Task: estimate the DFT-LDA result for triclinic Na2AlGaS3Te (P1).
Answer: mean atomic volume 23.7 Å³ per atom